Calculated properties

1. AcGaF6 (R-3m): PBEsol elastic stiffness c33 224.0 GPa, elastic stiffness c44 32.28 GPa, Poisson's ratio ν_H in the Hill approximation 0.331, longitudinal sound velocity v_l (polycrystalline) 4.928 km s⁻¹, polycrystalline transverse sound velocity 2.478 km s⁻¹, Debye temperature Θ_D from the average sound velocity 355.0 K
2. BaTa2O6 (P-31m): PBEsol elastic stiffness c33 93.34 GPa, elastic stiffness c44 30.84 GPa, Poisson's ratio ν_H in the Hill approximation 0.324, longitudinal sound velocity v_l (polycrystalline) 4.540 km s⁻¹, polycrystalline transverse sound velocity 2.317 km s⁻¹, Debye temperature Θ_D from the average sound velocity 310.3 K
3. Y4Ga2O (I4/mmm): PBEsol elastic stiffness c33 125.7 GPa, elastic stiffness c44 32.94 GPa, Poisson's ratio ν_H in the Hill approximation 0.255, longitudinal sound velocity v_l (polycrystalline) 5.074 km s⁻¹, polycrystalline transverse sound velocity 2.911 km s⁻¹, Debye temperature Θ_D from the average sound velocity 341.9 K
4. Sc3ZnAl2 (P4/mmm): PBEsol elastic stiffness c33 99.61 GPa, elastic stiffness c44 89.72 GPa, Poisson's ratio ν_H in the Hill approximation 0.253, longitudinal sound velocity v_l (polycrystalline) 6.236 km s⁻¹, polycrystalline transverse sound velocity 3.584 km s⁻¹, Debye temperature Θ_D from the average sound velocity 448.0 K
5. CoAu2Zn5 (I4/mmm): PBEsol elastic stiffness c33 155.2 GPa, elastic stiffness c44 65.45 GPa, Poisson's ratio ν_H in the Hill approximation 0.365, longitudinal sound velocity v_l (polycrystalline) 4.098 km s⁻¹, polycrystalline transverse sound velocity 1.890 km s⁻¹, Debye temperature Θ_D from the average sound velocity 263.6 K
6. Sr2MgAg (P4/mmm): PBEsol elastic stiffness c33 31.50 GPa, elastic stiffness c44 18.82 GPa, Poisson's ratio ν_H in the Hill approximation 0.270, longitudinal sound velocity v_l (polycrystalline) 3.310 km s⁻¹, polycrystalline transverse sound velocity 1.859 km s⁻¹, Debye temperature Θ_D from the average sound velocity 194.7 K